[PBEsol] Li9NO3 (space group Pm-3m, cubic) (remark: without LO-TO splitting): highest Γ-point phonon frequency = 804 cm^-1
[PBEsol] Si (space group C2/m, monoclinic) (remark: without LO-TO splitting): highest Γ-point phonon frequency = 533 cm^-1 [experiment: Si (Fd-3m): highest zone-centre phonon = 520 cm⁻¹ (Raman scattering)]
[PBEsol] SnCuNiPd (space group Pmmm, orthorhombic), under +3.6% shear between [001] and [010] (remark: without LO-TO splitting): highest Γ-point phonon frequency = 232 cm^-1
[PBEsol] Ag5Al6 (space group Immm) (remark: without LO-TO splitting): highest Γ-point phonon frequency = 284 cm^-1
[PET-OMat-S (machine-learned potential)] HgPbTe2 (space group P4/mmm, tetragonal) (remark: without LO-TO splitting): highest Γ-point phonon frequency = 96 cm^-1
[r2SCAN+D3(BJ)] C22F14 (space group C2/m, monoclinic) (remark: without LO-TO splitting): highest Γ-point phonon frequency = 2294 cm^-1
[PBEsol] wolframite-type MgWO4 (space group P2/c), +1.5% uniaxial strain along [100], other dimensions held (remark: without LO-TO splitting): highest Γ-point phonon frequency = 891 cm^-1 [experiment: unstrained MgWO4 (wolframite, P2/c): highest zone-centre phonon = 916.8 cm⁻¹ (highest Raman-active mode (Ag); infrared modes not listed, Raman spectroscopy)]
[GFN1-xTB (tight binding)] CdPb3Te4 (space group P-43m, cubic) (remark: without LO-TO splitting): highest Γ-point phonon frequency = 152 cm^-1